First-principles data

According to optB88-vdW, AgAuSn$_{8}$ [No. 21] (remark: doubtful: it includes the strain energy of another functional's geometry) has an excess enthalpy over a mechanical mixture of Ccce AuSn$_{4}$ and Ccce AgSn$_{4}$ of 0.566 meV per atom.